Computed values

the Bethe-Salpeter equation for an X-ray absorption spectrum (on r2SCAN's bands) predicts that (HF)3(NF3) (space group R-3) has a BSE absorption cross-section at the first N K-edge peak of 25.127 Mb.